Computed values

Within r²SCAN, an O atom (bonded to 2 Ga and 1 Zn; 2.78 Å from the defect) at an O vacancy (charge +2; the missing O was bonded to 2 Ga and 1 Zn; nearest metals Ga at 2.2 Å, Zn at 2.3 Å, Ga at 2.6 Å, Zn at 3.0 Å and Ga at 3.3 Å) in amorphous InGaZnO4 of low density (5.24 g/cm³) (remark: not checked against measurements; a learned potential made the glass; the structure isn't a minimum in HSE06; includes a lasting rearrangement of the glass; without the cell's charged background, about 0.2 eV higher per unit of positive charge; with the core hole its sign may differ) is found to have an O 1s binding energy shift in the initial-state approximation, relative to the O mean in the pristine film of 0.16 eV and an O 1s binding energy shift in the initial-state approximation, relative to the same atom without the defect of -0.04 eV.